Calculated properties

Tl6Cd2BiSb in Pm, No. 6
functional: PBEsol
mean nearest-neighbour (NN) distance of bismuth for a coordination number of 12: 3.442 Å
mean nearest-neighbour (NN) distance of antimony for a coordination number of 12: 3.431 Å